First-principles data

## C2H2 adsorbed on the bare (0001) facet of Ru, intact molecule, surface coverage 0.99 nm^-2
vdW-DF2 results
shortest C_ads–Ru_surf bond distance: 2.20 Å

## β-Ga2O3 (C2/m) with 4.17% Hf occupancy of the Ga sublattice (N_Hf = 1.6×10²¹ cm⁻³), neutral dopants periodically arranged on Cs sites with 6-fold oxygen coordination, undoped lattice constants from r2SCAN, SOC omitted
LAK on r²SCAN geometries results
remark: not checked against measurements
electron Fermi energy referenced to the conduction band edge: 1.305 eV

## a-SiC:H with 42 at.% H (modeled as Si40C44H60), one triplet O2 molecule, guest in the most stable position of one cell, its centre 2.24 Å from the nearest atom of the empty glass, nearest guest–host pair O–H at 2.32 Å
r²SCAN on r²SCAN+rVV10 geometries results
remark: not checked against measurements; the glass is a bond-switching model; the search can miss sites where the gas takes an electron or reacts
insertion energy (from the gas phase, negative when bound): 0.12 eV

## one Mo atom on free-standing monolayer 1H-MoSe2 with a vacancy of one Mo and three of its Se neighbours (cut from the upper face), adatom arriving from the upper side, at its relaxed position
r²SCAN+rVV10 results
remark: this method missed its lab check
height relative to the layer mid-plane (negative below): 0.22 Å

## gaseous FeCp(OH)⁺, quartet, cation of: (cyclopentadienyl)(hydroxo)iron
B2GP-PLYP-D3(BJ)//ωB97X-D3(BJ) results
remark: a ground state's spin is unsure
ΔE_elec(sextet − quartet): -0.14 eV
doublet–quartet electronic energy gap (ED − EQ): 0.29 eV

## acac loss from adsorbed IrO(acac), giving IrO* + acac*, on Ir(211), acac: acetylacetonate
RPBE//rev-vdW-DF2 results
remark: the barrier may be too low, as DFT didn't follow the whole path
barrier height from the adsorbed reactant to the transition state: 0.34 eV

## *OOH → *O2 + *H over Cu(111)
RPBE//rev-vdW-DF2 results
remark: not checked against measurements
surface reaction energy ΔE, each adsorbate in its own cell: 0.58 eV

## commensurately strained Al0.25Ga0.75N on (0001) GaN, mean line of the regular N atoms inside the Al0.25Ga0.75N in a stack
HSE06 ΔSCF results
remark: one small model of the interface; the alloy is an ordered stand-in; includes this model's interface dipole
N 1s BE shift (reference: mean peak position inside the GaN): -0.06 eV

## gaseous Mo(CO)5(PMe3)
PBE0-D3(BJ) results
dipole moment of the molecule, μ: 5.63 D
orbital energy of the HOMO: -6.41 eV
theoretical E_gap (HOMO-LUMO): 5.07 eV
zero-point vibrational energy: 410.7 kJ mol⁻¹
S°(298 K): 604 J/(mol K)
strongest IR band position (harmonic): 2051 cm⁻¹

## gaseous tetrakis(ethylmethylamido)zirconium (Zr(NEtMe)4), Zr atom (bonded to 4 N), isolated molecular species
RPBE ΔSCF on r²SCAN+rVV10 geometries results
remark: its lab check passed, but lacked some of these elements; less sure for a transition metal in a compound
Zr 3d5/2 binding energy shift relative to Zr bonded to 4 Cl in gas-phase ZrCl4: -4.04 eV

## gaseous Al(Me-amd)I2, 10 Pa in 100 Pa of N2, Me-amd: N,N'-dimethylacetamidinate
unimolecular rate theory on CCSD(T)//PBE0-D3(BJ) results
remark: the same calculation in ωB97M-V missed its lab check on main-group rates
log k upper limit (base 10, k in s⁻¹) for total one-step unimolecular decomposition at 100 °C: -23.0
log k upper limit (base 10, k in s⁻¹) for total one-step unimolecular decomposition at 200 °C: -15.3
log k upper limit (base 10, k in s⁻¹) for total one-step unimolecular decomposition at 300 °C: -10.2
log k upper limit (base 10, k in s⁻¹) for total one-step unimolecular decomposition at 400 °C: -6.6
temperature at which the maximum estimate of the total one-step unimolecular dissociation rate reaches 0.01 s⁻¹: 595 °C

## amorphous In-Ga-O with In:Ga = 1:1, O atom (bonded to 3 In and 1 Ga; 3.06 Å from the defect) at interstitial H (charge -1; as H on metal; nearest metals In at 1.8 Å, Ga at 2.1 Å, In at 2.3 Å, Ga at 3.3 Å and In at 3.4 Å)
DFT-r2SCAN results
remark: not checked against measurements; a learned potential made the glass; usually not the lowest form at this charge; without the cell's charged background, about 0.2 eV higher per unit of positive charge; with the core hole its sign may differ
O 1s binding energy shift in the initial-state approximation, relative to the O mean in the pristine film: -0.01 eV
initial-state O 1s core-level binding energy shift relative to the same atom in the defect-free structure: -0.17 eV